MACE-MPA-0 (machine-learned potential) run on SnGe in P3m1, neutral Ge vacancy (site 1 of 6), 36-atom simulation cell, Ge-rich chemical potentials finished: E_f = 0.98 eV
GGA-PBEsol run on Sc3InAl4N8 in Pm, neutral N vacancy (site 2 of 8), 48-atom cell, from the pure elements finished: E_f = 4.33 eV
r²SCAN run on Hf2TiS2Se4 in P-3m1, neutral Ti-on-Hf antisite, 36-atom cell, from the pure elements (remark: doubtful: it includes the strain energy of another functional's geometry) finished: E_f = 0.65 eV
LDA run on CoNi5S8 in I-4m2, neutral Ni vacancy (4-fold site), 28-atom simulation cell, with respect to the elemental phases (remark: doubtful: it includes the strain energy of another functional's geometry) finished: E_f = 1.75 eV
rVV10 run on AlAsSe3 in C2/m, neutral Ar interstitial, 30-atom cell, from the pure elements finished: E_f = 0.59 eV
GGA-PBEsol run on Ta4WMo3 in Pmmm, neutral Ta vacancy (next to 4 Mo and 4 W), 32-atom simulation cell, with respect to the elemental phases finished: E_f = 4.96 eV
rVV10 run on TaSn3S2Se6 in P3m1, neutral S vacancy (next to 3 Ta), 36-atom simulation cell, with respect to the elemental phases finished: E_f = 2.63 eV
HSE run on Si6Ge5Sn in P-4m2, neutral H at an interstitial site, 24-atom simulation cell, with respect to the elemental phases (remark: doubtful: it includes the strain energy of another functional's geometry) finished: E_f = 1.65 eV